Calculated properties

* junction between GaAs and Ga0.625In0.375P, pseudomorphic on Ga0.625In0.375P(001): HSE06 + spin-orbit coupling CBM of the second layer relative to the first layer 0.198 eV, VBM of the first layer relative to the second layer 0.505 eV, calculated energy gap of the first layer 1.36 eV, calculated energy gap of the second layer 2.06 eV
* junction between YIn0.75Sc0.25O3 and Sr0.5Ba0.5TiO3, pseudomorphic on Sr0.5Pb0.5TiO3(001): a dielectric-dependent hybrid + spin-orbit coupling (remark: this method failed a lab check: barrier for electrons) CBM of the second layer relative to the first layer -1.99 eV
* γ-AgI(110)/tetragonal CuInS2(110) interface: r²SCAN+rVV10 separation work 0.387 J/m2, shortest interatomic distance across the interface 2.44 Å, interface dipole potential step ΔV -0.117 eV
* junction between MgSe0.5625S0.4375 and Zn0.6875Hg0.3125Se, pseudomorphic on GaAs(001): HSE06 + spin-orbit coupling CBM of the second layer relative to the first layer -1.25 eV, VBM of the first layer relative to the second layer -1.22 eV, calculated energy gap of the first layer 3.72 eV, calculated energy gap of the second layer 1.26 eV
* hexagonal Mg(0001)/cubic SrN2O6(111) interface: r²SCAN+rVV10 shortest interatomic distance across the interface 1.88 Å, interface dipole potential step ΔV -1.29 eV
* monoclinic Ni5Ge3(100)/cubic CsBr(110) interface: r²SCAN+rVV10 shortest interatomic distance across the interface 2.43 Å, interface dipole potential step ΔV 1.80 eV
* F-43m GaAs(110) on R-3 CaSnO3(10-14): r²SCAN+rVV10 with HSE06 band edges VBM of the film relative to the substrate 3.31 eV, CBM of the film relative to the substrate -0.187 eV
* cubic TiC(100) on α-Mg3Sb2(10-11): r²SCAN+rVV10 with HSE06 band edges (remark: this method failed a lab check: a barrier's change between two metals on one substrate) n-type barrier height 0.637 eV, p-type barrier height -0.120 eV